Y2Zr3Pt6Sb6 (space group No. 8); HSE06; calculated band gap 1.05 eV
rutile molybdenum(IV) oxide (space group No. 136); r²SCAN+U; energy of formation -2.05 eV per atom [lab value: formation enthalpy -130 kcal/mol (tetragonal, TiO2 type, 298 K)]
ZrN2 (space group No. 140); r2SCAN; energy of formation -0.95 eV per atom
ZnSnS2(21-30) (space group No. 186); r2SCAN (remark: perhaps lowered by a distortion); surface energy 0.31 J/m²
Zn2Ge5N8 (space group No. 31); r2SCAN; net moment 0.00 μB per atom
Mo2Ir3B5 (space group Imm2); r2SCAN; net moment 0.00 μB per atom
Zr2BN (space group Cmcm); r2SCAN; net moment 0.00 μB per atom
Zn6Mn5Ge3N14 (space group No. 143); r2SCAN; shear modulus 59 GPa; Young's modulus 158 GPa
HgTi2O5 (space group No. 2); r²SCANh; calculated band gap 3.85 eV
BeCdZn2P4 (space group No. 4); HSE06, on the structure from r²SCAN, of the electrons alone, at long wavelengths; birefringence in HSE06 0.431; refractive index in HSE06 3.505
Na2AgBi (space group No. 63), temperature: 600, bands: hse06, carriers: electrons, doping: 19; strained cells' levels (r²SCAN, without spin-orbit coupling); electrons' deformation potential 1.6 eV
Ba2Pt5Hg (space group P2/m); r2SCAN; volume 25.4 Å³ per atom
LaSbSiO6 (space group No. 188); HSEsol; net moment 0.00 μB per atom
Lu2CrSbO7 (space group No. 74); r²SCAN+U (remark: the magnetic order is undecided); largest atomic moment 2.47 μB; magnetisation 0.27 T; lead of parallel spins over the best other order 0.0 meV per magnetic atom
CsCuO2 (space group No. 63), temperature: 600, bands: hse06, carriers: holes, doping: 19; AMSET without the carriers' screening of phonons (r²SCAN's bands fitted to HSE06's, with spin-orbit coupling); mobility of holes at 600 K by AMSET 0.0 cm²/(V s); mobility of holes at 600 K by AMSET along the second-best axis 0.0 cm²/(V s); share of polar phonons in the pure crystal's scattering of holes at 600 K 99 %; rate at which polar phonons scatter holes in the pure crystal at 600 K 1242.8 per ps; mobility with 10¹⁹ holes per cm³ at 600 K by AMSET 0.0 cm²/(V s); conductivity with 10¹⁹ holes per cm³ at 600 K by AMSET 1 S/cm
ZnNi3F8 (space group R-3); r²SCAN+U; energy of formation -2.34 eV per atom